Calculated properties

Task: estimate the PBE0-D3(BJ) result for gaseous Pd(PF3)2.
Answer: Pd-L bond length (L bound through P) 2.209 Å, intrinsic atomic orbital (IAO) charge of the central Pd atom -0.17 e and Bader charge of the central Pd atom -0.12 e